DFT results

r2SCAN+D3(BJ)-ATM+SOC gives Sc2HgSeTe3 (space group P1, #1) a formation energy per atom of -0.95 eV atom⁻¹.

HISS gives rhombohedral Y<sub>6</sub>BiO<sub>12</sub> (space group No. 148) (-0.8% uniaxial strain parallel to [0001]) an electronic DOS in a window of about ±0.4 eV centered on the Fermi energy of 0.438 states/eV per atom, an elastic strain energy of 0.634 meV atom⁻¹ and a σ (uniaxial, tension positive) of -1.884 GPa.

TM predicts that monoclinic YLuTi<sub>2</sub>N<sub>2</sub>O<sub>4</sub> (space group No. 5) has an average volume per atom of 11.4 Å³/atom.

r²SCAN predicts that Y2B3C (space group Imm2) has a formation energy per atom of -0.54 eV atom⁻¹.